Simulation summary

Mn$_{9}$InGa$_{2}$ [P$\bar{6}$2m] by SCAN (remark: doubtful) => density of states within about 0.4 eV of the Fermi level 0.858 states/eV per atom, spin polarisation near the Fermi level -5.98 %, largest spin moment on one atom 2.783 μB
InCuO [P2/c] by PBEsol => density of states within about 0.4 eV of the Fermi level 0.240 states/eV per atom